First-principles data

Q: What does PBEsol (partly with r²SCAN force constants) + T-matrix and Boltzmann transport give for the point defect Mn_Si in diamond cubic silicon (charge +1, 2 unpaired electrons, no free-carrier scattering, 1e20 defects/cm³) (remark: the same calculation in r2SCAN missed its lab check on dopants that give free carriers; leaves out scattering by the defect's spin or reorientation; from a small supercell, whose images affect the defect strongly; sensitive to a small gap between the defect's levels)?
A: The lattice thermal conductivity at 200 K is 96.0 W/(m K), the lattice thermal conductivity at 400 K is 51.0 W/(m K) and the lattice thermal conductivity at 600 K is 35.6 W/(m K).